clean Co(0001), reaction AlMe2(OiPr) → AlCH3* + CH3* + C3H7O* (in which further bonds part too; AlMe2(OiPr) = isopropoxodimethylaluminium), in-plane cell area 0.84 nm² | r²SCAN+rVV10 (remark: not checked against measurements; other bonds change too) | reaction energy (from the separated reactants to the adsorbed products): -2.13 eV